Calculated properties

| Crystal | Symmetry | Case | Theory | Remark | Result |
|---|---|---|---|---|---|
| wurtzite AlN | P63mc | S on N's site next to a vacancy of Al, net spin 3 μB at charge +1 and 2 μB at charge 0 | HSE06 | the spin is unsure; such energies were too low in their lab check | vertical photoluminescence energy for electron capture at charge +1 3.31 eV; E_abs for electron photoemission to the conduction band from q = 0 (vertical) 4.80 eV; vertical PL energy, valence band hole captured by the defect at q = 0 0.80 eV; vertical excitation energy from the VBM to the defect level, initial charge state +1 2.29 eV |
| HfO2 on SiO2/Si(110) | - | Hf atom (bonded to 6 O at 2.03 to 2.27 Å; 2.2 Å from the defect's centre; 3.2 Å into the amorphous HfO2 from the SiO2/HfO2 interface nearest the channel's upper face) at an O vacancy (charge +2; 2.9 Å into the amorphous HfO2 from the SiO2/HfO2 interface nearest the channel's upper face) in a stack | HSE06 ΔSCF | atoms' shifts narrowly missed their lab check; one small model of the interface; atoms move off their sites; the defect has rebonded away from its first site; a final state kept from drawing electrons into an empty level; the frozen core made Hf's shifts 21% too large in test molecules | EB − ⟨EB⟩ for Hf 4f (average taken inside the amorphous HfO2 without the defect) 0.68 eV |
| beta-N4Si3 | - | Al_Si–Si_N pair, in its lowest form at each charge | HSE06 | the pair may not be bound; not checked against measurements | (+2/0) CTL above the VBM 1.83 eV; shift per unit pressure of the (+2/0) defect level measured from the valence band edge, ET − EV 30 meV/GPa; pressure coefficient of EC − ε(+2/0) -16 meV/GPa |
| O vacancy with added H and Cl near the interface of nitrided SiO2 on the polar faces of 4H-SiC | - | 0.9 Å into the amorphous SiO2 from interface 1, the Si face, (0001), of 4H-SiC against nitrided SiO2 | r²SCAN | one site in one model; this method missed its lab check | length of the Si-H bond, charge 0 1.461 Å; harmonic Si–H stretching wavenumber in charge state 0 2342 cm⁻¹; anharmonic Si-H stretch wavenumber, charge state 0 2282 cm⁻¹; harmonic Si–D stretching frequency, charge state 0 1685 cm⁻¹; anharmonic Si-D stretching frequency, charge state 0 1654 cm⁻¹ |
| hexagonal NTa | P-62m, no. 189 | diffusion of interstitial Mg | optB86b-vdW on r2SCAN geometries | not checked against measurements; may not be converged with the cell's size | formation energy of the highest transition state for Mg migration, referenced to bulk Mg 10.15 eV |
| cubic Ag | Fm-3m, no. 225 | isolated 0.71 nm thick (111) slab, 3 atomic layers, with 6.9 F atoms/nm² adsorbed in an ordered layer on the top face, 300 K, current along [1-21] | r²SCAN | not checked against measurements | ballistic-limit G/W 6.40 G₀/nm; ballistic electrical conductance divided by cross-section area 0.698 ×10¹⁵ S/m²; specific ballistic conductance (G/A) divided by its bulk value 0.804; fraction of bulk conductivity at the same constant scattering time 0.643; ballistic conductance normalised by that of the bare film for the same transport direction 0.766 |
| m-HfO2 | - | In_Hf–N_O pair, in its lowest form at each charge | r²SCAN | not checked against measurements | lowest eigenvalue of the elastic dipole tensor in charge state +4, with the Fermi level at the VBM (positive for lattice expansion) 9.0 eV; P2 (principal elastic dipole components ordered P1 ≤ P2 ≤ P3, positive = expansive), q = +4, EF = E_VBM 21.1 eV; P1 in the +4 charge state for EF = Ev (elastic dipole principal values ordered P1 ≥ P2 ≥ P3, positive for dilatation of the crystal) 21.7 eV |
| amorphous In-Ga-Zn oxide (In:Ga:Zn = 5:1:6) | - | In atom (bonded to 6 O; 2.62 Å from the defect) at interstitial H (charge -1; as a hydroxyl; nearest metals Zn at 2.4 Å, Zn at 2.4 Å, In at 2.6 Å, In at 2.7 Å and Ga at 3.1 Å) | HSE06 on r2SCAN geometries | such values missed their lab check, which had only other elements; a learned potential made the glass; it may ionize in a larger cell; metals trap two of the electrons, and in HSE06 such forms are almost never as stable as charge +1 | C_Q (e²qQ/h) of ¹¹⁵In -229 MHz |
| a-Si:H (10% H, H12Si108 cell) | - | reaction Si-Si + HCl → Si-Cl + H-Si of one molecule with one Si-Si bond, at one 2.43 Å bond picked for a low product, with the attacked Si bonded to 4 Si, and the leaving Si to 4 Si at angles of 62°, 91° and 119° to the bond | PBE0-D3(BJ) on r2SCAN+rVV10 geometries | the same calculation in r2SCAN+rVV10 missed its lab check on reaction energies; a learned potential made the glass; some cells of the glass have a lower form; the molecule falls apart with no barrier | reaction energy relative to the gas-phase molecule and the pristine glass (negative = exothermic) -1.94 eV |
| H_i in a-In-Ga-Zn-O (In:Ga:Zn = 4:1:1) | - | mean over sites | HSE06 + transition-state theory with r2SCAN prefactors | a learned potential made the glass; not checked against measurements | lg(k/s⁻¹) of the lowest-barrier H⁺ hop to a different O at 100 °C, charge state +1 6.0; lg(k/s⁻¹) of the lowest-barrier H⁺ hop to a different O at 250 °C, charge state +1 8.0; lg(k/s⁻¹) of the lowest-barrier H⁺ hop to a different O at 400 °C, charge state +1 9.1 |
| amorphous Ta2O5 layer between (001)-oriented TiN electrodes with an additional 5.2 oxygen atoms per square nanometre | - | N atom (bonded to 4 Ti at 2.08 to 2.17 Å and 1 Al at 2.09 Å; bonded to the added Al; in the electrode's outer plane) at Al on Ti's site (0.3 Å outside the electrode's outer plane) in a stack | PBEsol ΔSCF on r2SCAN geometries | atoms' shifts narrowly missed their lab check; one small model of the interface | N 1s core-electron binding energy (CEBE) from the Fermi level, with one-line calibration to experiment 396.49 eV; N 1s binding energy shift with respect to the average peak position within the electrode without the defect -0.99 eV; N 1s initial-state shift with respect to the average binding energy in the electrode interior of the defect-free stack -0.93 eV; contribution of final-state effects to the nitrogen 1s XPS shift from the mean peak position inside the electrode of the defect-free system -0.06 eV |
| P substituting for Ni at the coincidence interface of NiAl(110) with N-terminated wurtzite AlN(000-1) | - | substituting on the most open Ni site, one solute atom per 0.93 nm², matched at 8:11 surface cells, rotated by 12.4°, AlN strained by 3.7% and -2.7% | r²SCAN | not checked against measurements; an idealized interface, with no sites tried inside the AlN | segregation energy relative to a substitutional site in bulk NiAl (negative = favorable segregation) -1.35 eV |
| amorphous Ga-Zn-O with Ga:Zn = 2:1 | - | Ga atom (bonded to 4 O; 3.62 Å from the defect) at an O vacancy holding two H (charge +2; as one H on metal and a hydroxyl; the missing O was bonded to 2 Ga and 2 Zn; nearest metals Ga at 1.7 Å, Ga at 2.3 Å, Zn at 2.4 Å, Zn at 2.5 Å and Ga at 3.5 Å) | r²SCAN | such values missed their lab check; a learned potential made the glass | ⁷¹Ga quadrupole coupling C_Q (eQV_zz/h) -14.1 MHz; electric-field-gradient (EFG) asymmetry η 0.81 |
| a-InGaZnO (In:Ga:Zn = 1:1:4) | - | Zn atom (bonded to 4 O; 3.48 Å from the defect) at interstitial H (charge +1; as a hydroxyl; nearest metals Zn at 2.4 Å, Ga at 2.4 Å, Zn at 2.6 Å, In at 2.7 Å and Ga at 3.3 Å) | LAK on r2SCAN geometries | such values missed their lab check; a learned potential made the glass; includes a lasting rearrangement of the glass | QCC C_Q for Zn-67 21.4 MHz |
| bare (111)-oriented iridium surface | - | C atom (bonded to 3 H and C; one of 2 alike) of intact adsorbed HNEt2, coverage 0.98 per nm² | RPBE ΔSCF on r2SCAN+rVV10 geometries | its lab check passed, but had no case like this | C 1s core-level binding energy (CLBE, Fermi-level reference, aligned to one measured peak) 284.52 eV |
| single Ca atom on freestanding 1H-WSe2 monolayer with two adjacent Se column vacancies (four Se atoms missing) | - | where it lands, in a periodic sheet of 77 atoms | r2SCAN+rVV10 | - | highest occupied molecular orbital (HOMO) energy with respect to the vacuum on the atom's side of the sheet -4.68 eV; lowest unoccupied molecular orbital (LUMO) energy with respect to the vacuum on the atom's side of the sheet -3.90 eV |
| amorphous Ga-Zn oxide (Ga:Zn = 5:1) | - | Ga atom (bonded to 5 O; 3.52 Å from the defect) at an O vacancy holding one H (charge -1; as H on metal; the missing O was bonded to 2 Ga and 1 Zn; nearest metals Ga at 1.4 Å, Ga at 1.8 Å, Zn at 2.8 Å, Ga at 3.2 Å and Ga at 3.3 Å) | r²SCAN | such values missed their lab check; a learned potential made the glass; metals trap two of the electrons | ⁷¹Ga quadrupole coupling C_Q (eQV_zz/h) -13.9 MHz; electric-field-gradient (EFG) asymmetry η 0.71 |
| low-cristobalite SiO2(101) (single-silanol coverage: 4.9 nm⁻²) | - | band of the bend of OH bonded to Si (the lower in wavenumber of 2 such; one mode per cell) at the reacting site after the step O-H* + SiMe3(NEt2) → O-SiMe2(NEt2)* + CH4, 1.6 nm² cell | rev-vdW-DF2 | not checked against measurements; the product may have lower forms | infrared band strength per cell for out-of-plane polarisation 1.2 km/mol |
| amorphous In-Zn oxide (In:Zn = 5:1) | - | O atom (bonded to 3 In; 2.80 Å from the defect) at an O vacancy holding one H (charge +1; as H on metal; the missing O was bonded to 4 In; nearest metals In at 2.1 Å, In at 2.2 Å, In at 2.2 Å, In at 2.4 Å and In at 3.8 Å) | r²SCAN | not checked against measurements; a learned potential made the glass; includes a lasting rearrangement of the glass; without the cell's charged background, about 0.2 eV higher per unit of positive charge; with the core hole its sign may differ | initial-state ΔBE(O 1s) vs. the O mean in the defect-free film -0.06 eV; initial-state O 1s core-level shift (CLS) from the same atom's binding energy in the pristine structure 0.17 eV |
| initially bare Cu(111), then modified (added H: 6.1 per nm²) | - | recoil ejection of Cu from the surface, kick along the outward normal to the Cu atom, which has 9 Cu-Cu and 2 Cu-H bonds to the surface and lies 0.94 Å below the highest atom, 0.66 nm² cell at 0 K, one trajectory after a recoil of 5.279 eV, the departing fragment being the kicked atoms with any ligands that hung on them, less any that have broken away | r2SCAN molecular dynamics | - | retarding force on the leaving fragment at 134.28 fs -1.20 eV/Å; retarding force on the leaving fragment at 181.59 fs 1.07 eV/Å |
| hydroxylated hexagonal La2O3(0001), with 10.0 OH per nm² | - | C atom (bonded to H and 2 C; one of 5 alike) of intact adsorbed aniline, coverage 0.83 per nm² | r2SCAN on r2SCAN+rVV10 geometries | one of several forms of this termination; the surface is metastable, as it has a lower form; a bond of the surface opens; a little less sure, as it converged slowly | C Bader charge (core-hole state, incl. hole charge) -1.25 e; increase in the adsorbate's Bader electron population with the core hole (an overestimate of the charge transfer) 0.12 |
| gas-phase oxygen transfer Rh(C2H4)2(acac) + N2O → RhO(C2H4)2(acac) + N2 | - | acac: acetylacetonate | ωB97M-V//ωB97X-D3(BJ) | this method missed its lab check on activation energies; a far lower saddle may exist | ΔH‡ (298 K, triplet path, vs. separated reactants) 173.1 kJ/mol |
| oxidation of the Si–Ge bond in the SiGe cluster model Si(GeH3)3-GeH3 by H2SO5 in aqueous solution | - | 3 further explicit waters, etchant at 1 mol/L, its parts already together, one-step oxidation | ωB97M-V/C-PCM//B3LYP-D4 | this method missed its lab check; the change with temperature is unreliable; probably too high, as this functional overestimates saddles with a long O-O bond; ωB97M-V's barriers for Ge and SiGe are far above those from measured etch rates | log10 of the per-bond transition state theory rate in s⁻¹ at 80 °C with 1 M preformed etchant complex -11.1; log10 of the per-bond transition state theory rate in s⁻¹ at 130 °C with 1 M preformed etchant complex -9.2 |
| α-Al2O3 | R-3c | La on Al's site, in its lowest form at each charge | HSEsol | not checked against measurements | (+2/+1) CTL above the VBM 0.32 eV; shift per unit pressure of the (+2/+1) defect level measured from the valence band edge, ET − EV -9 meV/GPa; pressure coefficient of EC − ε(+2/+1) 58 meV/GPa |
| La-doped monoclinic ZrO2 (P21/c) with La on 6.25% of cation sites and charge-compensating vacancies on 1.56% of O sites | - | clamped to the polar phase's (001) plane at +2% biaxial strain, in its own lowest orientation, one quasi-random Zr30La2O63 cell | HSE06 on r2SCAN+rVV10 geometries | not checked against measurements | highest occupied energy level vs. that of the ferroelectric Pca2_1 film, aligned on the anions 0.05 eV; E_CBM − E_CBM(polar Pca21 film), aligned at the anions 0.17 eV |
| Al(C2H5)3I* + Cu* → Al(C2H5)2I* + Cu(C2H5)* step on Al/Cu-terminated η2-phase CuAl(001) in the b < c < a axis setting | - | - | harmonic transition-state theory on r2SCAN+rVV10//rev-vdW-DF2 | the same calculation in rev-vdW-DF2 missed its lab check on barriers; the path's real top is probably higher; only an estimate, as no saddle converged | base-10 logarithm of the per-site forward rate constant in s⁻¹ at 200 °C and unit coverages 5.6; base-10 logarithm of the per-site forward rate constant in s⁻¹ at 300 °C and unit coverages 6.9; base-10 logarithm of the per-site forward rate constant in s⁻¹ at 400 °C and unit coverages 7.7; log10 of the reverse rate coefficient in s⁻¹ per surface site at 300 °C, for unit coverages of the reacting species -2.5 |
| Mo(110) with no preadsorbed species | - | band of the C-H stretch of CH3 bonded to N (the higher in wavenumber of 2 such; 2 modes per cell) at the reacting site before the step NMe2* + H* → HNMe2 (earlier: HNMe2 dissociates at a bond to H), 1.1 nm² cell | r2SCAN+rVV10 | - | average length of the stretching bonds 1.099 Å; Cartesian IFC between the bonded atoms in the bond direction 28.1 eV/Å² |
| clean TiO2 anatase (101) | - | ordered monolayer of the phosphonic acid C11H26NO3P (R-PO(OH)2 → RPO3H* + H*, R = 11-aminoundecyl, H* on a surface anion), 3.45 molecules per nm², 2 per cell | BEEF-vdW on rev-vdW-DF2 geometries | this kind of calculation missed its lab check; such changes were mostly too negative | work function shift ΔΦ on coating (vacuum-level step, excluding band bending) -1.17 eV |
| Ga2O3 in the amorphous phase | - | O atom (bonded to 3 Ga; 2.60 Å from the defect) at interstitial H (charge -1; as a hydroxyl; nearest metals Ga at 2.5 Å, Ga at 2.5 Å, Ga at 2.7 Å, Ga at 2.9 Å and Ga at 3.1 Å) | HSE06 on r2SCAN geometries | such values missed their lab check; a learned potential made the glass; metals trap two of the electrons | ¹⁷O quadrupolar coupling constant C_Q 5.61 MHz |
| a shorted capacitor of polar (Pca21) Hf0.5Zr0.5O2 (001) between Mo(110) electrodes | - | 8 cation planes thick, ordered alloy, at -1% biaxial strain, bcc Mo strained to fit the film, abrupt single-domain model, polarization counted from cubic fluorite | r2SCAN+rVV10 | this method missed its lab check; includes any change in the interface's bonding | n-type SBH difference between polarization states (away from minus toward the electrode) -0.17 eV; effective screening length -0.013 Å |
| gaseous As(NH2)(OtBu)2 | - | name: aminobis(tert-butoxy)arsine | binary-encounter-Bethe (BEB) theory on Hartree-Fock orbitals with an ωB97M-V threshold | not checked against measurements | total electron impact ionisation cross-section at 10 eV 0.202 Å²; total electron impact ionisation cross-section at 12 eV 0.635 Å²; total electron impact ionisation cross-section at 15 eV 2.60 Å²; total electron impact ionisation cross-section at 20 eV 8.63 Å²; total electron impact ionisation cross-section at 30 eV 18.3 Å²; total electron impact ionisation cross-section at 50 eV 26.8 Å² |
| a-InGaZnO (In:Ga:Zn = 2:1:3) | - | O atom (bonded to 1 Ga and 3 Zn; 2.79 Å from the defect) at interstitial H (charge +1; as a hydroxyl; nearest metals In at 2.4 Å, Zn at 2.4 Å, Zn at 2.5 Å, Zn at 2.6 Å and Zn at 2.7 Å) | r²SCAN | not checked against measurements; a learned potential made the glass; without the cell's charged background, about 0.2 eV higher per unit of positive charge; with the core hole its sign may differ | initial-state ΔBE(O 1s) vs. the O mean in the defect-free film 0.24 eV; initial-state O 1s core-level shift (CLS) from the same atom's binding energy in the pristine structure -0.04 eV |